According to DFT-PBE, a sheet of Bi2S3 has a calculated lowest direct bandgap of 1.495 eV. At the r2SCAN+D4 level, orthorhombic CsAlSiO4 (Pna2_1) shows a calculated lowest direct bandgap of 5.375 eV.